Simulation summary

H_i defect in amorphous In-Ti oxide, cation ratio In:Ti = 5:1, O of the OH group coordinated to 2 In + 1 Ti, avg. of 3 sites, εF at CBM, vs. 1/2 H₂
functional: HSE06
remark: a learned potential made the glass; not checked against measurements; single trapped electrons weren't searched, and may be lower in hybrids
formation energy (charge +1): -0.72 eV

Ni₃Si (space group #221), Ru diffusing by the vacancy mechanism, substitutional on the Ni site, paired with V_Ni
functional: r2SCAN
remark: this method missed its lab check; an upper bound
activation energy of diffusion at a fixed vacancy concentration: 1.10 eV

α-In₂Se₃-prototype In₂S₃ bilayer (top layer fourfold side up, bottom layer fourfold side down) sliding from AbBcA BaCcB to AbBcA CbAaC, anion sites in capitals, lowest plane first, at a biaxial strain of -4%
functional: r2SCAN+rVV10
remark: not checked against measurements; a layer's own planes slip at some shifts, so it may keep its form only by symmetry; a change to the β form may be easier than sliding
sliding barrier: 15.96 meV per unit cell
sliding barrier per area: 1.337 meV/Å²

N-decorated O vacancy near the interface of amorphous HfO₂ on amorphous SiO₂ (interface model 2), at a depth of 0.3 Å in amorphous HfO₂ from interface 1
functional: HSE06
remark: one site in one model; this method missed its lab check
isotropic N-14 hyperfine coupling of the atom with the most spin (charge state +2): 26.6 MHz